{"formula": "amorphous InGaZnO₄", "case": "Zn atom (bonded to 4 O; to 5 O without the defect; 2.10 Å from the defect) at an O vacancy (charge 0; the missing O was bonded to 1 In and 3 Zn; nearest metals In at 1.5 Å, Zn at 2.0 Å, Zn at 2.1 Å, Zn at 2.2 Å and Ga at 3.9 Å)", "xc": "r2SCAN", "remark": "such values missed their lab check; a learned potential made the glass", "⁶⁷Zn quadrupole coupling constant (C_Q) [MHz]": -15.7, "electric-field-gradient (EFG) asymmetry η": 0.46}